First-principles data

According to DFT-PBEsol, Ni at the coincidence interface of Ru(0001) with N-terminated TiN(111) (one solute atom per 1.01 nm², matched at 16:13 surface cells, rotated by 13.9°, TiN strained by 0.3% and 0.3%) (remark: not checked against measurements; an idealized interface, with no sites tried inside the TiN) has a solute segregation energy to the lowest-energy site from a substitutional site in bulk Ru (negative if bound) of -0.51 eV.
At the rev-vdW-DF2//r2SCAN+rVV10 level, the etch step (*O)2SiF2 + CF3(g) → (*O)SiF2(CF3) + *O• (CF3• breaking the Si-O back bond, from the Si side) on (0001) surface of α-quartz SiO2 with 9.7 F per nm² (A = 1.44 nm² per surface cell) (remark: r2SCAN+rVV10 missed its lab check on barriers; semilocal DFT tends to lower or remove radicals' barriers) shows a reaction barrier with respect to the adsorbed reactant of 2.56 eV, an ETS relative to the separated reactants of 2.45 eV, an Ea,rev of 0.03 eV and a highest overall barrier between any state and a later state on the energy profile of 2.56 eV.
According to DFT-HSE06, B_Si + H near the HfO2/Si(001) interface (8.6 Å deep in Si, interface 1, top HfO2/Si(001) interface) (remark: one site in one model; one charge is only metastable; this method missed its lab check) has a Fermi energy relative to the Si VBM at which charge states 0 and -1 are equally stable of 1.32 eV.
According to PBE0-D3(BJ)/SMD//B3LYP-D4 with no outer waters and a literature proton hydration energy, the aqueous equilibrium [Hg(C2HO4)(H2O)5]⁺ ⇌ [Hg(C2O4)(H2O)3] + 2 H2O + H⁺ (ligand, in any protonation state: oxalate) (remark: the same calculation in ωB97M-V/SMD missed its lab check; the method's mean absolute error on like measurements is 4.1 log units) has a pK_a at 25 °C of -0.3.